1. bare Ag(111), ordered monolayer of the thiol C4H10S (R-SH → RS* + ½ H2, R = butyl), 3.97 molecules per nm², 2 per cell: BEEF-vdW on rev-vdW-DF2 geometries (remark: not checked against measurements; without the metal adatoms that real thiolates bind) reaction energy per molecule (from the uncoated surface and the gas, negative if favourable) -0.59 eV